Compound & Case & Functional & Remark & E_3 + E_2 − E$_{N}$ (adsorbed clusters, N the total number of atoms) [eV] \\
\hline
Ru_5 on TiN(111) with the next N plane completely substituted by O & lowest total energy among the structures sampled, no cluster-surface reaction & r²SCAN+rVV10 & this method missed its lab check; rests on an intact structure that is metastable against reacting with the surface; an idealized termination & 3.87 \\
a 5-atom Mo cluster on bare TiC(100) & lowest form found, unreacted with the surface & GGA-PBEsol & the same calculation in r2SCAN+rVV10 missed its lab check; rests on an intact structure that is metastable against reacting with the surface & 2.38 \\
Cu_5 supported on the 0.5 ML (2×1) phase of O chemisorbed in the threefold hollows of Mo(110) & lowest total energy among the structures sampled, no cluster-surface reaction & r²SCAN+rVV10 & this method missed its lab check; a larger cell may hold a lower, longer shape; rests on an intact structure that is metastable against reacting with the surface & 0.33 \\